At the r2SCAN meta-GGA level, a Zn atom (bonded to 4 O; 2.45 Å from the defect) at interstitial H (charge +1; as a hydroxyl; nearest metals Zn at 2.4 Å, Zn at 2.5 Å, Zn at 2.5 Å, Zn at 2.6 Å and Zn at 2.8 Å) in amorphous Ga-Zn mixed oxide with a molar Ga-to-Zn ratio of 1:5 (remark: not checked against measurements; a learned potential made the glass; includes a lasting rearrangement of the glass; without the cell's charged background, about 0.2 eV higher per unit of positive charge; with the core hole its sign may differ) shows a Zn 1s binding energy shift in the initial-state approximation, relative to the Zn mean in the pristine film of 0.32 eV and a Zn 1s binding energy shift in the initial-state approximation, relative to the same atom without the defect of 0.32 eV.